Calculated properties

## CH3C(CH)(O)O* + O* -> CH3C(C)(O)O* + OH* on Ir (100)
harmonic transition-state theory on r2SCAN+rVV10//rev-vdW-DF2 results
remark: the same calculation in rev-vdW-DF2 missed its lab check on barriers
log10 of the forward rate coefficient in s⁻¹ per surface site at 200 °C, for unit coverages of the reactants: 5.9
log10 of the forward rate coefficient in s⁻¹ per surface site at 300 °C, for unit coverages of the reactants: 7.2
log10 of the forward rate coefficient in s⁻¹ per surface site at 400 °C, for unit coverages of the reactants: 8.0
base-10 logarithm of the per-site reverse rate constant in s⁻¹ at 300 °C and unit coverages: 7.4

## (CH3)2NNH2* → CH3N(CH2)NH2* + H* on Mo(110) precovered with 10.7 NH/nm², periodic surface cell of 1.12 square nanometres
harmonic transition-state theory on rev-vdW-DF2 results
remark: this method missed its lab check on clean surfaces' barriers; may be too fast, as any rise to the separated fragments isn't counted
log10 kf(200 °C) in s⁻¹: 1.6
log10 kf(300 °C) in s⁻¹: 3.2
log10 kf(400 °C) in s⁻¹: 4.3
log10 of the reactive uptake coefficient at 300 °C, excluding site blocking by the layer: -7.7